Simulation summary

a bilayer of SnSSe (S-Sn-Se from the bottom) on GaSe in AbbA AcB stacking (sites lettered from the bottom, anions in capitals, strained to a common lattice) was studied in HSE06-D3(BJ) on r²SCAN+rVV10 geometries (remark: not checked against measurements), where its potential step ΔV (upper minus lower vacuum) equals 318.7 mV.
Within optB86b-vdW, a bilayer of H-MoSeTe (Se-Mo-Te from the bottom) in AbA AbA stacking (site letters run upward through the stack, cations lowercase and anions uppercase) (remark: not checked against measurements) is found to have a potential step ΔV (upper minus lower vacuum) of 1306.9 mV.
a vertically stacked bilayer of HfSSe over HfSe2 (HfSSe ordered Se-Hf-S from below) in AbC AbC stacking (bottom-up stacking notation, uppercase anions, strained into a commensurate 1×1 cell) was studied in HSE06-D3(BJ) on r²SCAN+rVV10 geometries (remark: not checked against measurements), where its potential step ΔV (upper minus lower vacuum) equals 62.5 mV.
Within HSE06-D3(BJ) on r²SCAN+rVV10 geometries, a parallel GaSe-type AlS/PtS2 heterobilayer (AlS on top) in AbC/AbbA stacking (bottom-up stacking notation, uppercase anions, strained into a commensurate 1×1 cell) (remark: not checked against measurements) is found to have a potential step ΔV (upper minus lower vacuum) of 165.5 mV.